Calculated properties

Crystal & Space group & Functional & Result \\
\hline
PbGa$_{4}$O$_{7}$ & Pmn2$_{1}$, no. 31 & derived from G0W0 from HSE06 & G₀W₀ quasiparticle gap opening relative to HSE06 1.29 eV \\
MnFe7 & Fm-3m & r²SCAN & V/N 12.4 Å3/atom \\